Computed values

When chd adsorbed on Mo(110) precovered with 1.1 PhMe per nm² (1.75 nm² cell, chd: 1,3-cyclohexadiene) is calculated with RPBE//rev-vdW-DF2 (remark: the same calculation in rev-vdW-DF2 missed its lab check on clean surfaces; the clean surface's cell may differ in width), the ΔE_ads relative to the clean surface (positive = weaker adsorption) is 0.29 eV.
When Ru(acac)3 adsorbed on Ru(10-15) precovered with 10.6 B per nm² (1.69 nm² cell, acac: acetylacetonate) is calculated with rev-vdW-DF2 (remark: this method missed its lab check on clean surfaces; the surface itself rearranges; the program warned about an electronic state; the search may have missed a lower arrangement of the layer; the clean surface was searched harder than the layer; it binds differently on the clean surface), the ΔE_ads relative to the clean surface (positive = weaker adsorption) is 2.42 eV.